Zn at the symmetric [1-210] tilt grain boundary with (10-11) boundary plane in hcp Ru, one solute atom per 0.66 nm² by RPBE (remark: the same calculation in r2SCAN missed its lab check) => segregation energy from a substitutional site in bulk Ru (negative if bound) (most stable site) -0.47 eV
elementary step SiF4* → SiF3* + F* on Si-covered Ir(211) with 16.4 preadsorbed Si atoms per nm², 1.09 nm² cell by harmonic transition-state theory on optB88-vdW//rev-vdW-DF2 (remark: the same calculation in rev-vdW-DF2 missed its lab check on clean surfaces' barriers; the layer is metastable) => log10 of the reaction probability per collision from the gas (300 °C) -7.0